Computed values

KRuO$_{3}$ in P2$_{1}$/m, No. 11 was studied in HSE, where its magnetic moment equals 0.2 μB/atom.

Ba$_{4}$Ge$_{3}$O$_{10}$ in I4/mmm, No. 139 (-0.75% uniaxial strain along [110]) was studied in r²SCAN, where its atomic volume equals 13 Å³/atom.

Within r²SCAN+D3(BJ)-ATM, LuNbO$_{4}$ (lutetium niobate) in Cmc2$_{1}$, No. 36 is found to have a relative permittivity ε$_{r}$ (electronic contribution, averaged over directions) of 4.712 and a direction-averaged n(0) of 2.171.

Within GGA-PBEsol, YTlTe$_{2}$ in R$\bar{3}$m, No. 166 is found to have a wavenumber of the lowest-lying optical phonon at the Brillouin zone centre (negative if imaginary) of 47.41 1/cm.

Within optB88-vdW, SrCaTe$_{2}$ in P4/mmm, No. 123 is found to have an atomic volume of 35 Å³/atom.

Within CAM-B3LYP, InGa$_{3}$NP$_{2}$As in Pmm2, No. 25 (+1.5% biaxial strain in the (001) plane) is found to have a calculated minimum direct band gap of 3.221 eV.

Cs$_{2}$TlGaCl$_{6}$ in Fm$\bar{3}$m, No. 225 was studied in r²SCAN (remark: without LO-TO splitting), where its highest optical phonon frequency at Γ equals 291 1/cm.

Within GGA-PBEsol, TiGaSi in Cmcm, No. 63 (+2.4% biaxial strain in the (001) plane) is found to have an atomic volume of 15 Å³/atom.